| Crystal | Space group | System | Method | Remark | Result |
|---|---|---|---|---|---|
| amorphous indium gallium oxide with an atomic In:Ga ratio of 2:1 | - | metal atom (of those within 4 Å) whose 1s level changes most at interstitial H (charge +1) | r²SCAN ΔSCF | not checked against measurements; a learned potential made the glass; some sites include a lasting rearrangement of the glass | dispersion (1 s.d.) of gallium 2p core-level shifts among the 14 such sites occupied by gallium 0.16 eV; dispersion (1 s.d.) of indium 3d core-level shifts among the 19 such sites occupied by indium 0.24 eV |
| bare Cu(111) | - | C atom (bonded to H, N and 2 C; one of 2 alike) of intact adsorbed (di-sec-butylamino)silane, coverage 1.14 per nm² | r²SCAN ΔSCF on r²SCAN+rVV10 geometries | its lab check passed, but had no case like this; the hole is probably overscreened in this small cell | C 1s core-level binding energy (CLBE, Fermi-level reference, aligned to one measured peak) 285.68 eV |
| Si dangling bond (backed by two Si and one O) with added S near the interface of SiO2 on Si0.75Ge0.25(001) strained to Si | - | 0.8 Å from interface 2 on the Si<sub>0.75</sub>Ge<sub>0.25</sub> side | HISS | one site in one model; a lower structure may be missing; the passivant also bonds to other atoms; the same calculation in HSE06 missed its lab check | defect transition level (+1/-1) above E<sub>V</sub> of Si<sub>0.75</sub>Ge<sub>0.25</sub> 0.59 eV |
| Ca-Nb co-doped wurtzite GaN with 8.33% Ca and 4.17% Nb on the cation sites | - | fully relaxed, single Ga<sub>42</sub>Ca<sub>4</sub>Nb<sub>2</sub>N<sub>48</sub> SQS | LDA | not checked against measurements | thickness-mode electromechanical coupling coefficient kt² 3.3 % |
| non-crystalline In–Ga–Zn oxide with [In]:[Ga]:[Zn] = 3:2:1 | - | Ga atom (bonded to 4 O; 3.87 Å from the defect) at interstitial H (charge -1; as a hydroxyl; nearest metals Ga at 2.4 Å, In at 2.5 Å, In at 2.8 Å, In at 3.0 Å and In at 3.6 Å) | r2SCAN | such values missed their lab check; a learned potential made the glass; it may ionize in a larger cell; metals trap two of the electrons, and in HSE06 such forms are almost never as stable as charge +1 | ⁷¹Ga NMR quadrupolar coupling parameter C_Q 14.8 MHz; asymmetry parameter η of the electric field gradient tensor 0.20 |
| bare (11-20) face of 4H-SiC | - | O atom (bonded to C, and to Si of the surface) of intact adsorbed acetic acid, surface coverage 0.93 nm⁻² | HSE06 ΔSCF on r²SCAN+rVV10 geometries | not checked against measurements; at best metastable, as a reacted form is lower | O 1s XPS chemical shift referenced to the O atom bonded to C in the free AcOH molecule -1.46 eV |
| ZrC | Fm-3m | dissolved Y, element-rich limits at μ<sub>i</sub> = μ<sub>i</sub>(pure element) or where a vacancy formation energy reaches zero, other compounds neglected | PBEsol on r²SCAN geometries | the same calculation in r2SCAN missed its lab check; this route is in doubt | equilibrium activation energy for diffusion by the Zr vacancy mechanism, relative to its most stable site (Zr-rich limit) 11.73 eV; activation energy for Zr-vacancy-mediated diffusion at equilibrium under C-rich conditions, referenced to the most stable site 10.76 eV |
| monoclinic ZrO<sub>2</sub> | - | N–Nb defect pair (N<sub>O</sub>–Nb<sub>Zr</sub>), defect charge -1, S = 1/2, O position (4 × Zr, d<sub>avg</sub> = 2.21 Å), ~C1 point symmetry | DD-PBE0 on HSE06 geometries | - | total nitrogen spin population 0.01 electrons; total niobium spin population 0.76 electrons; total oxygen spin population 0.17 electrons; total zirconium spin population 0.07 electrons |
| gaseous Hf(EtCp)(NMe2)2 | - | name: bis(dimethylamido)(ethylcyclopentadienyl)hafnium | binary-encounter-Bethe (BEB) theory on G0W0 levels//ωB97X-D3(BJ) | not checked against measurements | total ionization cross section at an incident electron energy of 50 eV 40.3 Å²; total ionization cross section at an incident electron energy of 70 eV 42.0 Å²; total ionization cross section at an incident electron energy of 100 eV 40.3 Å²; total ionization cross section at an incident electron energy of 200 eV 31.5 Å²; total ionization cross section at an incident electron energy of 500 eV 18.3 Å²; total ionization cross section at an incident electron energy of 1000 eV 11.0 Å² |
| fully H-covered Si(111) (one terminal H per top Si) | - | F atom (in ClF, which has no bond to the surface; bonded to Cl) of reacted ClF3 (split into ClF (with no bond to the surface) and 2 × F (on Si)), surface coverage 0.87 nm⁻² | PBEsol ΔSCF on r²SCAN+rVV10 geometries | not checked against measurements; other products may be lower; less sure, as electrons probably drifted into a level that the hole pulls down; a charge-transfer final state, so the main line may lie higher | E<sub>B</sub>(F 1s) minus mean E<sub>B</sub> of the 3 F bonded to Cl in gaseous ClF<sub>3</sub> -3.66 eV |
| C substituting for O, with H added, near the a-Al<sub>2</sub>O<sub>3</sub>/a-InGa<sub>3</sub>Zn<sub>2</sub>O<sub>8</sub> interface | - | in the amorphous InGa<sub>3</sub>Zn<sub>2</sub>O<sub>8</sub>, 1.0 Å away from interface 1 | HISS | one site in one model; includes a wider rearrangement of the stack; not checked against measurements | hydrogen binding energy (positive when bound, relative to the free atom) for a charge-conserving reaction at q = 0 2.84 eV; detachment energy of hydrogen as a free atom when the Fermi level lies at the conduction band edge of amorphous InGa<sub>3</sub>Zn<sub>2</sub>O<sub>8</sub> 3.92 eV |
| shorted capacitor of wurtzite Al0.67Sc0.33N (0001) on Al(111) and under Ru(0001) | - | 8 cation planes thick, ordered alloy with zigzag chains of the rarer cation, fcc Al and hcp Ru strained to fit the film, abrupt single-domain model, polarized toward the top interface | PBEsol with a finer k-mesh on r²SCAN+rVV10 geometries | the same calculation in HSE06 missed its lab check; an electrode reconstructed | conduction-band offset from the electrode Fermi level (P away from the interface) 0.87 eV; φ<sub>Bn</sub> at the interface where P points from the film into the electrode 1.53 eV; hole barrier height for polarization directed away from the interface 2.09 eV; Schottky barrier for holes Φ<sub>Bp</sub> (P toward the contact) 1.42 eV |